Calculated properties

cobalt chloride (Pbcn, orthorhombic); PBE; max. atomic moment 2.41 μB; magnetic polarization J 0.00 T; energetic preference for ferromagnetism over the lowest-lying alternative ordering -61 meV per magnetic atom [experiment: CoCl2 (rhombohedral, R-3m): ordered moment 3 μB (for Co, neutron diffraction)]
VPS3 (C2/m); r2SCAN+rVV10; max. atomic moment 2.23 μB; magnetic polarization J 0.00 T; energetic preference for ferromagnetism over the lowest-lying alternative ordering -283 meV per magnetic atom
PtCoMnZr (F-43m, cubic); r2SCAN; max. atomic moment 4.08 μB; magnetic polarization J 1.10 T; absolute spin polarisation at the Fermi level 89 %; energetic preference for ferromagnetism over the lowest-lying alternative ordering 101 meV per magnetic atom
potassium tetrafluorocuprate(II) (I4/mmm, tetragonal); r2SCAN (remark: the magnetic order is undecided); max. atomic moment 0.77 μB; magnetic polarization J 0.11 T; absolute spin polarisation at the Fermi level 100 %; energetic preference for ferromagnetism over the lowest-lying alternative ordering 0.0 meV per magnetic atom
KCrCl3 (Pnma); r2SCAN+rVV10; max. atomic moment 3.52 μB; magnetic polarization J 0.40 T; absolute spin polarisation at the Fermi level 100 %; energetic preference for ferromagnetism over the lowest-lying alternative ordering 33 meV per magnetic atom
OsGd2B6 (Pbam, orthorhombic); r2SCAN; max. atomic moment 6.97 μB; magnetic polarization J 1.66 T; absolute spin polarisation at the Fermi level 64 %; energetic preference for ferromagnetism over the lowest-lying alternative ordering 5 meV per magnetic atom
BaMnCl5 (P4/mmm); r2SCAN+U; max. atomic moment 3.93 μB; magnetic polarization J 0.22 T; absolute spin polarisation at the Fermi level 100 %; energetic preference for ferromagnetism over the lowest-lying alternative ordering 24.6 meV per magnetic atom
Rh4Mn4C (P4/mmm, tetragonal); PBE; max. atomic moment 2.99 μB; magnetic polarization J 0.00 T; absolute spin polarisation at the Fermi level 0.0 %; energetic preference for ferromagnetism over the lowest-lying alternative ordering -164 meV per magnetic atom
VMnLa2O6 (R-3, rhombohedral); r2SCAN+U; max. atomic moment 4.09 μB; magnetic polarization J 0.56 T
VSO3 (Pnma); PBE; max. atomic moment 2.19 μB; magnetic polarization J 0.00 T; energetic preference for ferromagnetism over the lowest-lying alternative ordering -28 meV per magnetic atom
Cr3FeS6 (R3, rhombohedral); HSE06; max. atomic moment 3.69 μB; magnetic polarization J 0.25 T; energetic preference for ferromagnetism over the lowest-lying alternative ordering -84 meV per magnetic atom
GaFeIr2 (Fm-3m, cubic); PBE; max. atomic moment 3.15 μB; magnetic polarization J 0.90 T; absolute spin polarisation at the Fermi level 79 %; energetic preference for ferromagnetism over the lowest-lying alternative ordering 17 meV per magnetic atom